Computed values

When the (100) surface of PdGa3 (Cmcm) (d_slab = 5.1 Å) is calculated with r²SCAN, the surface energy per unit area is 0.89 J/m^2.
When O-site Cl (site 3 of 5) in Pb2ScTaO6 (Pmm2) (doped with 16.7% chlorine) is calculated with r²SCAN, the average nearest-neighbor distance at the 2-coordinate dopant site is 2.855 Å and the change in average atomic volume is 24.22 %.